DFT results

## rhombohedral RuCo3Cu intermetallic in R3m
r²SCAN results
magnetic moment per atom: 1.21 μB per atom

## tetragonal MnCoPd2Pt8 intermetallic in I4mm
PBEsol results
magnetic moment per atom: 0.48 μB per atom